Task: estimate the r2SCAN result for an O atom (bonded to 2 Ga and 1 Zn; 3.46 Å from the defect) at interstitial H (charge -1; as H on metal; nearest metals Ga at 1.6 Å, Zn at 1.8 Å, Ga at 2.9 Å, Ga at 3.2 Å and Zn at 3.2 Å) in amorphous gallium-zinc oxide (2:1 Ga:Zn) (remark: not checked against measurements; a learned potential made the glass; usually not the lowest form at this charge; without the cell's charged background, about 0.2 eV higher per unit of positive charge; with the core hole its sign may differ).
Answer: initial-state contribution to the O 1s binding energy shift from the average over O atoms in the defect-free film -0.53 eV and initial-state ΔBE(O 1s) vs. the same atom without the defect 0.00 eV

Q: What does HISS give for a dangling bond of O3≡Ge• type near the Ge(111)/GeO2 interface (5.9 Å from interface 2 on the amorphous GeO2 side) (remark: one site in one model; shallow levels aren't counted; its depth differs with its charge)?
A: The q(E_F = E_VBM), Ge is 1 e and the equilibrium charge state at E_F = E_C in Ge is -1 e.

Q: What does HSE06 give for a Ga vacancy with added 3 H near the interface of Al2O3 on As-terminated In0.5Ga0.5As(001) (top interface Al2O3/In0.5Ga0.5As(001) with As termination, no. 1, 5.4 Å on the In0.5Ga0.5As side) (remark: one site in one model)?
A: The net spin magnetic moment in charge state +1 is 1 μ_B and the highest Hirshfeld atomic spin density, on As, q = +1 is 0.46 μ_B.

Q: What does HSE06-D3(BJ)//r2SCAN+rVV10 give for the reaction O-H* + Ta(NtBu)(NMe2)3 → O-Ta(NtBu)(NMe2)2* + HNMe2 (first ligand exchange) on hydroxylated α-Al2O3(0001), with 15.3 bridging OH per nm² (1.37 nm² cell) (remark: not checked against measurements; includes a rearrangement after desorption; other bonds change too)?
A: The ΔE for desorption of the volatile product is -1.34 eV.

Task: estimate the ωB97X-D3(BJ) result for gaseous Ir(CH3)4F2.
Answer: dipole moment μ 4.05 D

Task: estimate the ωB97X-D3(BJ) result for the gas-phase ligand exchange MnCp2 + AlCl3 → MnCpCl + AlCpCl2.
Answer: Al–Cl bond length (reacting bond, second reactant) 2.07 Å, Mayer bond order of the second reactant's reacting aluminum–chlorine bond 1.27 and Hirshfeld charge of the aluminum atom in the second reactant 0.54 e

Task: estimate the r2SCAN on r2SCAN+rVV10 geometries result for a vacuum-separated Hf0.5Zr0.5O2 (001) slab containing 2 cation layers and constructed from the monoclinic structure (space group P21/c) (2 H2O adsorbed on each side of the slab per 27 Å² cell, alternating Hf and Zr cation planes) (remark: not checked against measurements; sensitive to the arrangement of H).
Answer: unsigned vacuum potential jump ΔV_vac between opposite faces 0.12 eV

Task: estimate the r2SCAN result for an O atom (bonded to 4 Zn at 1.95 to 2.06 Å) (the higher in coupling of 2 such) in amorphous gallium-zinc oxide (1:5 Ga:Zn) (quenched structure 6, no defects) (remark: such values missed their lab check; a learned potential made the glass).
Answer: electric quadrupole coupling constant C_Q of the O-17 nucleus 2.57 MHz and η (EFG) 0.35

Q: What does r2SCAN+rVV10 with PBEsol's Born charges and ε∞ give for Ba-substituted Ruddlesden-Popper Sr5Ti4O13 (2 Ba on Sr sites per 2 f.u.) (lowest arrangement found, stress-free, space group Cm, the ideal Ruddlesden-Popper cell's axes a ≤ b, single domain at 0 K and fixed strain) (remark: this method missed its lab check; a very soft mode makes the permittivity uncertain along one axis; functionals disagree on whether it's polar; the cell is polar, so this may be a frozen ferroelectric's response)?
A: The lowest principal static dielectric constant is 53.5, the intermediate principal static dielectric constant is 311 and the largest principal zero-frequency dielectric constant is 520.

Task: estimate the HSE06 result for a H_{i} center in bixbyite yttrium oxide (spin magnetic moments of 1 and 0 μB in charge states 0 and -1, respectively, metastable in charge state 0) (remark: one charge is never the lowest (negative U); such energies were too low in their lab check).
Answer: vertical emission energy for recombination of a conduction band electron with the defect in charge state 0 2.37 eV and vertical defect-to-conduction-band transition energy, initial charge -1 5.12 eV

Task: estimate the ωB97M-V//ωB97X-D3(BJ) result for the gas-phase protolysis TiCpCl3 + HI → TiCpCl2I + HCl.
Answer: Eckart-barrier tunneling enhancement factor at the highest saddle point at 100 °C 1.1, Eckart-barrier tunneling enhancement factor at the highest saddle point at 200 °C 1.1, Eckart-barrier tunneling enhancement factor at the highest saddle point at 300 °C 1 and Eckart-barrier tunneling enhancement factor at the highest saddle point at 400 °C 1

Q: What does PBE0-D3(BJ)//ωB97X-D3(BJ) give for the gas-phase abstraction channel Cu(iPr-amd) + NH2 → Cu(CH3CH(CH3)NC(CH3)NC(CH3)CH3) + NH3 (iPr-amd: N,N'-diisopropylacetamidinate) (remark: the same calculation in ωB97M-V missed its lab check on activation energies; the saddle lies below the separated products)?
A: The enthalpy of activation at 298 K (doublet pathway, from separated reactants) is -140.8 kJ mol⁻¹.